Formula & Symmetry & Functional & Remark & Bulk modulus B [GPa] \\
\hline
SnGa$_2$Al$_2$Sb$_2$Te & C2, monoclinic & PET-OMAD-S (machine-learned potential) & - & 45 \\
Al$_3$InP$_3$Sb & P3m1, trigonal & rVV10 & - & 64 \\
VCuAu$_2$Te$_4$ & P$\bar{4}$2m, tetragonal & PBEsol & - & 31 \\
Cd$_4$MgSe$_5$ & I$\bar{4}$, tetragonal & PET-OMAD-S (machine-learned potential) & - & 49 \\
PbGaV$_4$ & P4/mmm, tetragonal & SevenNet-l3i5 (machine-learned potential) & - & 162 \\
RbNa2P & R-3m & SevenNet-0 (machine-learned potential) & doubtful: it relaxed to a cell whose proportions differ from the given one's by over 8% & 10 \\
PbNaSeI & R3m, rhombohedral & PET-MAD-S 1.6 (machine-learned potential) & - & 26 \\
InAgAt$_4$ & I$\bar{4}$, tetragonal & PET-MAD-S 1.6 (machine-learned potential) & - & 10 \\